{"compound": "oxygen vacancy near the HfO₂/Si(001) interface", "system": "6.6 Å into the amorphous HfO2 from interface 2, the lower (001) face of Si against HfO2, at a site bonded to 3 Hf, Fermi level at the VBM of Si, against O2 molecules", "method": "HSE", "remark": "one site in one model; not checked against measurements", "E^f (q = +1) [eV]": 5.10, "E^f (q = 0) [eV]": 6.21}
{"compound": "second transition state in the aqueous cleavage of the Ge-Si bond of Ge(SiH3)(OH)2-SiH3 (a cluster model of SiGe) by OH⁻ with N(CH3)4⁺", "system": "3 further explicit waters, etchant at 1 mol/L, its parts already together, associative path; at this point: Ge-Si breaks", "method": "ωB97M-V/SMD//B3LYP-D4", "WBI of the Ge–Si bond to the leaving group": 0.18, "IAO-derived charge of the germanium center [e]": 1.25, "IAO charge on the leaving Si [e]": -0.28}
{"compound": "amorphous InZnO_x (In/Zn = 2/1)", "system": "In atom (bonded to 5 O at 2.04 to 2.33 Å), quenched, defect-free, sample ID 1", "method": "r²SCAN", "remark": "such values missed their lab check, which had only other elements; a learned potential made the glass", "¹¹⁵In quadrupolar coupling constant C_Q [MHz]": -166, "asymmetry ηQ of the quadrupole coupling tensor": 0.32}
{"compound": "rearranged OH-bearing amorphous Ta₂O₅ surface at an adsorbed HF coverage of 0.8 nm⁻²", "system": "1.27 nm^2 surface supercell", "method": "r²SCAN+rVV10", "remark": "from a provisional projection; one patch of a glass that a learned potential made", "average ICOHP of the H-O bonds for added H coordinated to 1 O [eV]": -9.37, "⟨ICOBI⟩(H–O), added H, CN_O = 1": 0.77}